First-principles data

formula	space group	functional	atomic volume [Å^3/atom]
La2Mg3Ge3	Pbam, #55	r²SCAN	24.6
Sc3MgPtP5	P3m1	r2SCAN+rVV10	18.2